DFT results

Crystal, Symmetry, System, Method, Conduction band minimum below the vacuum level [eV]
SnHfO4, Pnc2, "(010) facet, t_film = 7.3 Å", DFT (PBE), 5.3